Computed values

Within r2SCAN+rVV10, a free-standing (101) film of 8 cation layers cut from polar orthorhombic (Pca21) Hf0.5Zr0.5O2 (polar axis c, Hf and Zr in alternate planes, at -1.5% biaxial strain, bare, faces named by its polarization as cut) (remark: not checked against measurements; the film left that phase as it relaxed, and what it became depends on the search) is found to have an average bond length of 2-fold coordinated O at the negative polar surface of 2.01 Å, an average Bader charge of O bonded to 2 cations at the negative polar face of -1.25 e, an average bond length of 3-fold coordinated O at the negative polar surface of 2.10 Å and an average Bader charge of O bonded to 3 cations at the negative polar face of -1.31 e.
Within r2SCAN+rVV10, a free-standing (111) slab of polar orthorhombic (Pca21) HfO2 with 5 cation layers (polar c axis, +1.5% in-plane biaxial strain, unpassivated) (remark: not checked against measurements) is found to have an average bond length of 2-fold coordinated O at the negative polar surface of 1.99 Å, an average Bader charge of O bonded to 2 cations at the negative polar face of -1.25 e, an average bond length of 3-fold coordinated O at the negative polar surface of 2.15 Å, an average Bader charge of O bonded to 3 cations at the negative polar face of -1.34 e, an average bond length of 4-fold coordinated O at the negative polar surface of 2.20 Å and an average Bader charge of O bonded to 4 cations at the negative polar face of -1.33 e.
Within r2SCAN+rVV10, a free-standing (211) film of 5 cation layers cut from antipolar orthorhombic (Pbca) ZrO2 (indexed on a 10.1 × 5.3 × 5.1 Å cell, in-plane lattice relaxed, with areas as cut, bare) (remark: not checked against measurements) is found to have a mean bond length of surface oxygen with 2 cation neighbours of 1.99 Å, a mean Bader charge of 2-coordinate oxygen at the surface of -1.26 e, a mean bond length of surface oxygen with 3 cation neighbours of 2.16 Å, a mean Bader charge of 3-coordinate oxygen at the surface of -1.34 e, a mean bond length of surface oxygen with 4 cation neighbours of 2.18 Å and a mean Bader charge of 4-coordinate oxygen at the surface of -1.35 e.